Computed values

We ran PBEsol on Ag₅AuIn₂ (C222, #21) (uniaxial strain ε = -0.8% along [010]) (remark: doubtful: the k-mesh, or the interpolation on it, may be too coarse) and found that its density of states N(E) averaged over approximately EF ± 0.2 eV is 0.305 states/eV per atom.

When Na₂ReMoO₆ (R3̄, #148) (+1.2% [11̄00]/[0001] shear strain) is calculated with r2SCAN+rVV10, the density of states N(E) averaged over approximately EF ± 0.2 eV is 0.273 states/eV per atom.

When Ni2Cu3 (I4/mmm) is calculated with PBEsol (remark: doubtful), the density of states N(E) averaged over approximately EF ± 0.2 eV is 0.796 states/eV per atom.

We ran PBEsol on W₂MoGeSi₅ (Cm, #8) (+3% biaxial strain in (100), no Poisson relaxation) and found that its density of states N(E) averaged over approximately EF ± 0.2 eV is 0.130 states/eV per atom, its energy relative to the unstrained structure is 40.24 meV atom⁻¹ and its mean biaxial stress (tension positive) is 14.74 GPa.